First-principles data

## tetragonal LaTiIr2Ga in I-4m2, tetragonal
HSE results
mean atomic volume: 19.2 Å³/atom

## cubic MgSc2Ag in Fm-3m, cubic, at the lattice parameters of MgY2Ag
r²SCAN results
average nearest-neighbor distance: 3.219 Å
mean bond length between the Sc site and its 8 nearest neighbours: 3.219 Å

## tetragonal KRb3Mg4Bi4 in I4mm, tetragonal
HSE results
mean atomic volume: 35.6 Å³/atom

## MgSnCl6 in R-3
SevenNet-l3i5 (machine-learned potential) results
remark: without LO-TO splitting
highest-frequency Γ mode without LO–TO splitting: 294 1/cm

## Cd2SiO4 in Fddd
DFT-LDA results
calculated smallest direct gap: 1.644 eV

## Cs2POF5 in I4mm
HSEsol results
calculated smallest direct gap: 6.441 eV

## Al5As2Bi3 in R3m
MN15 results
calculated smallest direct gap: 1.529 eV

## orthorhombic Cs2AgAuTiS4 in C222, orthorhombic
rSCAN results
formation energy per atom: -1.14 eV atom⁻¹

## rhombohedral LaBiAl2O6 in R3, rhombohedral, under biaxial strain of +1% in the (0001) plane
r²SCAN results
calculated smallest direct gap: 3.945 eV

## tetragonal NbPtAl2 in P4/mmm, tetragonal
SevenNet-l3i5 (machine-learned potential) results
mean atomic volume: 15.7 Å³/atom

## hexagonal WS2O in P6/mmm, hexagonal
DFT-LDA results
DOS within ~0.4 eV of EF: 0.385 states/eV per atom
Voigt–Reuss–Hill shear modulus: 66.38 GPa
isotropic Young's modulus in the Voigt–Reuss–Hill (VRH) scheme: 166.1 GPa
C11: 204.4 GPa
C12: 51.78 GPa
C13: 21.04 GPa

## HfW3 in P4/mmm
PET-OMAD-S (machine-learned potential) results
formation energy per atom: 0.08 eV atom⁻¹

## Mg2Si2P2SbAs in P1
rMS-RPBEl results
mean atomic volume: 24.0 Å³/atom

## tetragonal SrCuGe3 in I4mm, tetragonal
r²SCAN results
lowest optical phonon frequency at Γ (imaginary shown as negative): 98.10 1/cm

## orthorhombic K4Cu3Ag in Pmm2, orthorhombic
r²SCAN results
mean atomic volume: 32.6 Å³/atom

## Mg2Zn3S4Se in I-4m2
TASK results
calculated smallest direct gap: 4.193 eV

## rhombohedral GeSi11C2 in R3m, rhombohedral, -2.4% axial strain along [0001] at fixed cross-section
GGA-PBEsol results
DOS within ~0.4 eV of EF: 0.122 states/eV per atom
E(ε) − E(0): 7.921 meV/atom
axial stress under uniaxial loading (tensile positive): -6.219 GPa

## trirutile ZnTa2O6
r²SCAN+D3(BJ) results
hole effective mass mh* harmonically averaged over directions: 1.896 m0

## tetragonal Ti2Ir2BiSb in P-4m2, tetragonal
LDA (VWN) results
calculated bandgap energy: 0.75 eV

## trigonal GaAl2PN2 in P3m1, trigonal
r²SCAN results
calculated bandgap energy: 0.00 eV

## tetragonal SrCdZn in P4/nmm, tetragonal
r²SCAN results
remark: without LO-TO splitting
highest-frequency Γ mode without LO–TO splitting: 135 1/cm

## MoPAs in Cmc21, -2.25% biaxial strain in the (001) plane
GGA-PBEsol results
remark: without LO-TO splitting
highest-frequency Γ mode without LO–TO splitting: 451 1/cm

## Hf3VAl2C2 in P3m1
r²SCAN results
remark: doubtful: the average over energy may be far from the value at the Fermi level itself, and can even change the other way
DOS within ~0.2 eV of EF: 0.424 states/eV per atom

## trigonal TaSiGe in P3_212, trigonal
HSE results
mean atomic volume: 15.2 Å³/atom